Simulation summary

## Pb2SeI2 (space group R-3m, No. 166)
HSE06 results
drain-induced barrier lowering of the n-type transistor: 120 mV/V
mobility of electrons along the channel: 102 cm²/(V s)
rate at which polar phonons scatter the channel's electrons: 117.0 per ps
subthreshold swing of the n-type transistor: 78 mV per decade

## ScBi3Se6 (space group R-3, No. 148)
HSE06 results
remark: with a gap too narrow to bar tunnelling
drain-induced barrier lowering of the n-type transistor: 203 mV/V
subthreshold swing of the n-type transistor: 91 mV per decade